Cs<sub>2</sub>F<sub>5</sub>In (P4/mmm); HSE06; theoretical E<sub>g</sub>^dir: 7.043 eV
S<sub>8</sub>Sn<sub>3</sub>Ti (R-3m), +2% biaxial strain in the (11-20) plane; LDA; theoretical E<sub>g</sub>^dir: 0.270 eV